Simulation summary

[r2SCAN meta-GGA] Ru (space group P63/mmc), cleavage through a sheet of Cr on Ru sites in the (0001) plane, 3.95 Cr per nm² or 1 per 4 primitive cells of the plane, neutral cell, cut between atomic planes 2.13 Å apart (remark: r2SCAN probably overstates the clean faces' magnetism): largest site magnetic moment with the two halves pulled rigidly apart by 0.25 Å = 2.38 μ_B, largest site magnetic moment with the two halves pulled rigidly apart by 0.45 Å = 2.54 μ_B, largest site magnetic moment with the two halves pulled rigidly apart by 0.55 Å = 2.60 μ_B, largest site magnetic moment with the two halves pulled rigidly apart by 0.65 Å = 2.64 μ_B, largest site magnetic moment with the two halves pulled rigidly apart by 0.9 Å = 2.71 μ_B, largest site magnetic moment with the two halves pulled rigidly apart by 1.4 Å = 2.78 μ_B
[PBEsol on rescaled r2SCAN geometries] Re (space group P63/mmc), free-standing 0.48 nm diameter [10-10] nanowire, 6 atoms per repeat (remark: functionals differ widely on its moments): maximum magnetic moment per atomic site = 0.00 μ_B